DFT results

With HSE06 ΔSCF on r2SCAN geometries, we obtain for a F–La defect pair (FO–LaHf) in HfZrO4 (space group Pc) (polar orthorhombic phase, Hf and Zr in alternate (001) planes, charge -2, on the O site with 2 Zr at 2.04 to 2.16 Å and 1 Hf at 2.13 Å, atom: O with 2 Zr at 2.06 to 2.29 Å, 1 Hf at 2.18 Å and 1 La at 2.30 Å, 2.3 Å from the defect) (remark: such values missed their lab check) an oxygen 1s core-electron binding energy minus its value at the same site in the defect-free lattice of -0.66 eV and an O 1s binding energy minus its site-averaged value in the defect-free lattice of -0.43 eV.

With HSE06 ΔSCF, we obtain for an O atom (bonded to 2 Si at 1.59 to 1.61 Å with an angle of 138°; 4.2 Å from the defect's centre; 3.0 Å into the amorphous SiO2 from the interface at the Si face (0001) of 4H-SiC) at interstitial H (charge +1; 1.4 Å into the amorphous SiO2 from the interface at the Si face (0001) of 4H-SiC) in a stack of N-incorporated SiO2 on the polar surfaces of 4H-SiC (remark: atoms' shifts narrowly missed their lab check; one small model of the interface) a defect-induced shift in the O 1s binding energy of the same atom of 0.41 eV.

With PBEsol ΔSCF on r2SCAN geometries, we obtain for an O atom (bonded to 3 Hf at 2.02 to 2.12 Å; 2.2 Å from the defect's centre; 3.8 Å into the monoclinic HfO2(010) from the electrode's outer plane) at an O vacancy (1.9 Å into the monoclinic HfO2(010) from the electrode's outer plane) in a stack of W(110)/m-HfO2(010)/W(110) stack with 5.6 extra O atoms per nm² (remark: atoms' shifts narrowly missed their lab check; one small model of the interface) a defect-induced shift in the O 1s binding energy of the same atom of 0.26 eV, an O 1s core-level shift in the initial-state approximation, with respect to the same atom in the absence of the defect of 0.46 eV and a screening part of the defect-induced O 1s core-level shift (same atom, with vs. without the defect) of -0.20 eV.

Calculations on an O atom (bonded to 2 Al at 1.78 to 1.82 Å and 1 Zn at 1.88 Å; bonded to the added Al; 1.2 Å into the amorphous HfO2 from the interface) at an O vacancy with 2 Al in place of 2 Hf beside it (charge 0; 1.1 Å into the amorphous HfO2 from the interface) in a stack of amorphous HfO2 on an amorphous In3GaZn2O8 substrate with PBEsol ΔSCF on HSE06 geometries (remark: atoms' shifts narrowly missed their lab check; one small model of the interface; includes a wider rearrangement of the stack; atoms move off their sites) yield an O 1s XPS peak shift toward higher binding energy from the average position inside the amorphous HfO2 before the defect is introduced of -0.07 eV, an O 1s initial-state shift with respect to the average binding energy in the interior of the amorphous HfO2 without the defect of -0.55 eV and a total minus initial-state O 1s BE shift, both measured from the mean line inside the amorphous HfO2 with the defect absent of 0.48 eV.

With HSE06 ΔSCF on r2SCAN geometries, we obtain for an O atom (of a hydroxyl; neighbours Ga at 1.83 Å (which has 4 O), Zn at 2.01 Å (5 O); H at 1.008 Å; 1.01 Å from the defect) at interstitial H (charge +1; as a hydroxyl; nearest metals Ga at 2.3 Å, Ga at 2.4 Å, Zn at 2.5 Å, Zn at 2.6 Å and Ga at 3.1 Å) in amorphous phase of In-Ga-Zn-O with 1:4:1 cation stoichiometry (remark: a learned potential made the glass; without the cell's charged background, about 0.2 eV higher per unit of positive charge) an O 1s chemical shift in binding energy, referenced to the average of all O sites in the defect-free film of 1.50 eV.

With LAK ΔSCF on r2SCAN geometries, we obtain for an O atom (neighbours Ga at 1.83 Å (which has 5 O), Ga at 1.92 Å (5 O), Ga at 1.96 Å (5 O); 2.17 Å from the defect) at an O vacancy holding one H (charge +1; as H on metal; the missing O was bonded to 3 Ga; nearest metals Ga at 1.6 Å, Ga at 2.8 Å, Ga at 3.0 Å, Ga at 3.1 Å and Ga at 3.3 Å) in Ga2O3 with an amorphous structure (remark: not checked against measurements; a learned potential made the glass; without the cell's charged background, about 0.2 eV higher per unit of positive charge) an O 1s chemical shift in binding energy, referenced to the average of all O sites in the defect-free film of 0.54 eV.

Calculations on a Na–Zn defect pair (NaCu–ZnCu) in cuprite (Cu2O) (charge +1, atom: O with 1 Zn at 1.83 Å, 2 Cu at 1.83 Å and 1 Na at 2.12 Å, 1.8 Å from the defect) with r2SCAN ΔSCF (remark: such values missed their lab check) yield an O 1s core-level shift (CLS) referenced to the ideal bulk crystal of 0.04 eV, an O 1s BE shift due to initial-state effects, relative to the perfect lattice of 0.02 eV and a final-state contribution to the O 1s core-level shift relative to the perfect crystal of 0.02 eV.

With PBEsol ΔSCF on HSE06 geometries, we obtain for an O atom (bonded to 2 Si at 1.66 Å with an angle of 165°; 3.2 Å from the defect's centre; 2.8 Å into the amorphous SiO2 from the SiO2/HfO2 interface nearest the channel's lower face) at a Si dangling bond (backed by two Ge and one Si) with added F (charge 0; at the Si0.75Ge0.25/SiO2 interface at the channel's lower face) in a stack of HfO2/SiO2 gate stack on Si0.75Ge0.25(001) biaxially strained to Si (remark: atoms' shifts narrowly missed their lab check; one small model of the interface; the alloy is an ordered stand-in) an EB(O 1s) − mean EB(O 1s, interior of defect-free a-SiO2 on the upper channel face) of 0.42 eV, an initial-state part of the O 1s CLS referenced to the defect-free amorphous SiO2 mean line on the channel's upper face of 0.58 eV and a relaxation (final-state) component of the O 1s BE shift with respect to the mean line in the undefected amorphous SiO2 on the channel's upper face of -0.16 eV.

Calculations on a Si–H defect pair (Si_Al–H_i) in rhombohedral LaAlO3 (space group R-3c) (charge 0, atom: O with 1 Si at 1.72 Å and 4 La at 2.33 to 3.14 Å, 1.7 Å from the defect) with PBEsol ΔSCF on r2SCAN geometries (remark: such values missed their lab check) yield an O 1s core-level shift (CLS) referenced to the ideal bulk crystal of -0.34 eV.

Calculations on La on Al's site next to a vacancy of O in α-Al2O3 (space group R-3c) (charge +2, atom: O with 4 Al at 1.85 to 2.16 Å and 1 La at 2.80 Å, 2.6 Å from the defect) with PBEsol ΔSCF on r2SCAN geometries (remark: such values missed their lab check) yield an O 1s core-level shift (CLS) referenced to the ideal bulk crystal of 0.63 eV.

With LAK ΔSCF on r2SCAN geometries, we obtain for an O atom (neighbours Ga at 1.84 Å (which has 3 O), In at 2.09 Å (5 O), Zn at 2.16 Å (4 O), In at 2.39 Å (7 O); 2.54 Å from the defect) at an O vacancy holding one H (charge -1; as H on metal; the missing O was bonded to 1 In, 1 Ga and 1 Zn; nearest metals Ga at 1.7 Å, In at 2.2 Å, Zn at 2.4 Å, Zn at 3.1 Å and Zn at 3.2 Å) in amorphous phase of In-Ga-Zn-O with 1:1:2 cation stoichiometry (remark: not checked against measurements; a learned potential made the glass; it may ionize in a larger cell; metals trap two of the electrons, and in HSE06 such forms are almost never as stable as charge +1; without the cell's charged background, about 0.2 eV higher per unit of positive charge) an O 1s chemical shift in binding energy, referenced to the average of all O sites in the defect-free film of -0.52 eV.

Calculations on an O atom (bonded to C, and to Zn of the surface; O-C 1.17 Å, O-surface Zn 2.27 Å) of intact adsorbed Mo(CO)6 on hydroxyl-covered wurtzite-type ZnO(0001) bearing 5.6 bridge-bonded OH groups per square nanometer (adsorbed at an areal density of 0.92/nm²) with HSE06 ΔSCF on r2SCAN+rVV10 geometries (remark: not checked against measurements; the slab has an unscreened polarization field; a bond of the surface opens) yield a ΔEB(O 1s) vs. O bonded to C in gas-phase molybdenum hexacarbonyl of -3.72 eV.

Calculations on an O atom (bonded to 4 Ga at 1.97 to 2.19 Å; 0.2 Å from the defect's centre; 1.4 Å into the GaN from the interface at the Ga face (0001) of GaN) at an N vacancy (charge 0; spin moment 1 μB; 1.3 Å into the GaN from the interface at the Ga face (0001) of GaN) in a stack of GaN capped with SiO2 on its polar surfaces with r2SCAN ΔSCF on HSE06 geometries (remark: atoms' shifts narrowly missed their lab check; one small model of the interface; the mean of any spin-split line; atoms move off their sites; includes this model's interface dipole) yield an O 1s XPS peak shift toward higher binding energy from the average position inside the amorphous SiO2 before the defect is introduced of -0.24 eV.

Calculations on an O atom (bonded to 1 Si at 1.61 Å and 2 Hf at 2.16 to 2.22 Å; 3.9 Å from the defect's centre; 1.0 Å into the amorphous HfO2 from the interface) at an O vacancy with added H (charge -1; 1.5 Å into the amorphous HfO2 from the interface) in a stack of amorphous HfO2 on amorphous SiO2 with r2SCAN ΔSCF on HSE06 geometries (remark: atoms' shifts narrowly missed their lab check; one small model of the interface) yield a defect-induced shift in the O 1s binding energy of the same atom of -0.21 eV.

Calculations on an O atom (neighbours Ga at 1.86 Å (which has 4 O), Ga at 1.87 Å (4 O), In at 2.17 Å (6 O)) in a-InGaO (In:Ga = 1:5) (defect-free quenched configuration #8) with r2SCAN ΔSCF (remark: not checked against measurements; a learned potential made the glass) yield an O 1s chemical shift in binding energy, referenced to the average of all O sites in the defect-free film of -0.35 eV.

With HSE06 ΔSCF, we obtain for an O atom (bonded to 2 Si at 1.61 to 1.66 Å with an angle of 140°; 3.7 Å from the defect's centre; at the interface) at a Si dangling bond (backed by three Si, a centre of the Pb family) (charge -1; 1.2 Å into the Si from the interface) in a stack of SiO2 on Si(111) (model 2) (remark: atoms' shifts narrowly missed their lab check; one small model of the interface) an O 1s XPS peak shift toward higher binding energy from the average position inside the amorphous SiO2 before the defect is introduced of -1.44 eV.

With HSE06 ΔSCF on HSE06+D3(BJ) geometries, we obtain for an O atom (bonded to 3 Hf at 2.02 to 2.20 Å; 2.2 Å from the defect's centre; 4.1 Å into the amorphous HfO2 from the interface) at an O vacancy (charge +2; 3.2 Å into the amorphous HfO2 from the interface) in a stack of a-HfO2/ML-WS2 (remark: atoms' shifts narrowly missed their lab check; one small model of the interface) a defect-induced shift in the O 1s binding energy of the same atom of 0.91 eV.

Calculations on an O atom (bonded to 3 Al at 1.72 to 1.88 Å; 1.8 Å from the defect's centre; 3.2 Å into the amorphous Al2O3 from the interface) at an O vacancy (charge +2; 2.0 Å into the amorphous Al2O3 from the interface) in a stack of amorphous ZrO2 on an amorphous Al2O3 substrate with PBEsol ΔSCF on HSE06 geometries (remark: atoms' shifts narrowly missed their lab check; one small model of the interface; includes a wider rearrangement of the stack) yield a defect-induced shift in the O 1s binding energy of the same atom of 0.87 eV, an O 1s core-level shift in the initial-state approximation, with respect to the same atom in the absence of the defect of 1.09 eV and a screening part of the defect-induced O 1s core-level shift (same atom, with vs. without the defect) of -0.22 eV.

With HSE06 ΔSCF on r2SCAN geometries, we obtain for a F–vacancy defect pair (FO–VO) in wurtzite BeO (space group P63mc) (charge -1, atom: O with 3 Be at 1.57 to 1.58 Å, 2.6 Å from the defect) (remark: such values missed their lab check) an O 1s core-level shift (CLS) referenced to the ideal bulk crystal of -1.73 eV.

Calculations on an O atom (bonded to 3 Al at 1.77 to 1.82 Å; 2.3 Å from the defect's centre; 2.8 Å into the amorphous Al2O3 from the interface) at an O vacancy (charge +1; spin moment 1 μB; 4.4 Å into the amorphous Al2O3 from the interface) in a stack of a-Al2O3/(-201) β-Ga2O3 heterostructure with PBEsol ΔSCF on HSE06 geometries (remark: atoms' shifts narrowly missed their lab check; one small model of the interface; the glass has partly ordered; the mean of any spin-split line) yield a defect-induced shift in the O 1s binding energy of the same atom of 0.89 eV.

With r2SCAN ΔSCF, we obtain for an O atom (of a hydroxyl; neighbours Zn at 2.02 Å (which has 5 O), In at 2.33 Å (5 O), In at 2.33 Å (5 O); H at 0.991 Å; 0.99 Å from the defect) at interstitial H (charge -1; as a hydroxyl; nearest metals Zn at 2.5 Å, In at 2.7 Å, In at 2.8 Å, In at 3.0 Å and Zn at 3.1 Å) in amorphous phase of In-Ga-Zn-O with 2:1:2 cation stoichiometry (remark: a learned potential made the glass; metals trap two of the electrons, and in HSE06 such forms are almost never as stable as charge +1; includes a lasting rearrangement of the glass; without the cell's charged background, about 0.2 eV higher per unit of positive charge) an O 1s chemical shift in binding energy, referenced to the average of all O sites in the defect-free film of 0.59 eV.

With r2SCAN ΔSCF on r2SCAN+rVV10 geometries, we obtain for an O atom (bonded to Mo, and to Y of the surface) of intact adsorbed MoO2Cl2 on clean bixbyite Y2O3(111) surface (adsorbed at an areal density of 0.52/nm²) (remark: not checked against measurements; partly dissociated, with a bond stretched by over 18%; at best metastable, as a reacted form is lower; less sure, as electrons probably drifted into a level that the hole pulls down) an O 1s BE shift (reference: O attached to Mo in MoO2Cl2 vapor) of -2.51 eV and a final-state effect on the O 1s core-electron binding energy shift from O bonded to Mo in gaseous MoO2Cl2 of -1.45 eV.

Calculations on the O atom (of those within 4 Å) whose 1s level changes most at an O vacancy holding one H (charge -1; with two electrons trapped on metals) in amorphous InGaZnO4 (cooled at 3 K/ps) with LAK ΔSCF on r2SCAN geometries (remark: not checked against measurements; a learned potential made the glass; without the cell's charged background, about 0.2 eV higher per unit of positive charge; some sites may ionize in a larger cell; some sites include a lasting rearrangement of the glass; most sites are probably less stable than at charge +1) yield a site-averaged O 1s CLS in 1 In + 1 Ga + 1 Zn coordination (6 sites, site BE minus mean O BE in the defect-free film) of -0.50 eV.

Calculations on an O atom (bonded to 1 Ga at 1.84 Å, 1 Zn at 1.98 Å and 1 In at 2.04 Å; 2.6 Å from the defect's centre; 6.4 Å into the amorphous InGaZnO4 from the other interface) at an O vacancy with added F (charge +1; 6.3 Å into the amorphous InGaZnO4 from the interface) in a stack of amorphous Al2O3 on amorphous InGaZnO4 with PBEsol ΔSCF on HSE06 geometries (remark: atoms' shifts narrowly missed their lab check; one small model of the interface) yield an O 1s XPS peak shift toward higher binding energy from the average position inside the amorphous InGaZnO4 before the defect is introduced of 0.43 eV, an O 1s initial-state shift with respect to the average binding energy in the interior of the amorphous InGaZnO4 without the defect of 0.23 eV and a total minus initial-state O 1s BE shift, both measured from the mean line inside the amorphous InGaZnO4 with the defect absent of 0.20 eV.

Calculations on an O atom (of a hydroxyl; neighbours Ga at 1.81 Å (which has 4 O), Ga at 1.90 Å (4 O); H at 1.016 Å; 1.02 Å from the defect) at interstitial H (charge -1; as a hydroxyl; nearest metals Ga at 2.4 Å, Ga at 2.6 Å, Ga at 2.6 Å, In at 2.7 Å and In at 3.4 Å) in a-InGaO (In:Ga = 1:1) with LAK ΔSCF on r2SCAN geometries (remark: a learned potential made the glass; metals trap two of the electrons, and in HSE06 such forms are almost never as stable as charge +1; without the cell's charged background, about 0.2 eV higher per unit of positive charge) yield an O 1s chemical shift in binding energy, referenced to the average of all O sites in the defect-free film of 1.90 eV.

With HSE06 ΔSCF on r2SCAN geometries, we obtain for an O atom (neighbours In at 2.09 Å (which has 5 O), In at 2.15 Å (5 O), In at 2.19 Å (5 O), In at 2.31 Å (6 O)) in In2O3 with an amorphous structure (defect-free quenched configuration #7) (remark: not checked against measurements; a learned potential made the glass) an O 1s chemical shift in binding energy, referenced to the average of all O sites in the defect-free film of 0.08 eV.

Calculations on a Sc–Ti defect pair (ScHf–TiHf) in baddeleyite-type HfO2 (charge -1, atom: O with 1 Ti at 1.83 Å, 1 Sc at 2.15 Å and 1 Hf at 2.16 Å, 1.8 Å from the defect) with PBEsol ΔSCF on r2SCAN geometries (remark: such values missed their lab check) yield an oxygen 1s core-electron binding energy minus its value at the same site in the defect-free lattice of -0.25 eV and an O 1s binding energy minus its site-averaged value in the defect-free lattice of -0.49 eV.

Calculations on an O atom (bonded to 3 Al at 1.82 to 1.97 Å; 3.2 Å from the defect's centre; 2.3 Å into the amorphous Al2O3 from the interface) at an O vacancy with added Cl (charge +1; 2.1 Å into the amorphous Al2O3 from the interface) in a stack of amorphous Al2O3 on bixbyite In2O3(001) with HSE06 ΔSCF (remark: atoms' shifts narrowly missed their lab check; one small model of the interface; includes a wider rearrangement of the stack) yield a defect-induced shift in the O 1s binding energy of the same atom of 0.52 eV.

Calculations on an O atom (neighbours Zn at 2.02 Å (which has 4 O), In at 2.17 Å (5 O), In at 2.20 Å (5 O), In at 2.43 Å (6 O)) in amorphous In-Zn oxide (In:Zn = 2:1) (defect-free, quenched sample 4) with LAK ΔSCF on r2SCAN geometries (remark: not checked against measurements; a learned potential made the glass) yield an O 1s chemical shift in binding energy, referenced to the average of all O sites in the defect-free film of -0.34 eV.

With r2SCAN ΔSCF, we obtain for the O atom (of those within 4 Å) whose 1s level changes most at interstitial H (charge -1) in amorphous phase of In-Ga-Zn-O with 3:1:2 cation stoichiometry (remark: not checked against measurements; a learned potential made the glass; without the cell's charged background, about 0.2 eV higher per unit of positive charge; some sites aren't minima in HSE06; some sites include a lasting rearrangement of the glass; most sites probably have a lower form) an O 1s core-level shift (CLS) averaged over 28 sites and referenced to the mean O binding energy in the defect-free film of -0.23 eV, a lowest of 28 site-resolved oxygen 1s binding-energy shifts, with the oxygen mean in the defect-free film taken as zero of -0.82 eV and a highest O 1s core-level shift among 28 sites, relative to the mean O 1s binding energy of the defect-free film of 0.31 eV.

With HSE06 ΔSCF, we obtain for an O atom (bonded to 1 H at 0.98 Å and 2 Al at 1.77 to 1.81 Å; bonded to the added H; 4.9 Å into the amorphous Al2O3 from the interface at the Ga face (0001) of Al0.25Ga0.75N) at interstitial H (charge +1; 4.9 Å into the amorphous Al2O3 from the interface at the N face (000-1) of Al0.25Ga0.75N) in a stack of Al2O3 film on the Al0.25Ga0.75N(0001) substrate (remark: atoms' shifts narrowly missed their lab check; one small model of the interface; the glass has partly ordered) a defect-induced shift in the O 1s binding energy of the same atom of 3.16 eV.

With LAK ΔSCF on r2SCAN geometries, we obtain for an O atom (neighbours Ga at 1.87 Å (which has 4 O), Ga at 1.93 Å (3 O), Zn at 2.10 Å (4 O); 2.94 Å from the defect) at an O vacancy (charge 0; the missing O was bonded to 2 Ga and 1 Zn; nearest metals Ga at 1.2 Å, Ga at 1.6 Å, Zn at 2.1 Å, Zn at 2.8 Å and Ga at 3.2 Å) in a-GaZnO (Ga:Zn = 1:1) (remark: not checked against measurements; a learned potential made the glass) an O 1s chemical shift in binding energy, referenced to the average of all O sites in the defect-free film of 0.05 eV.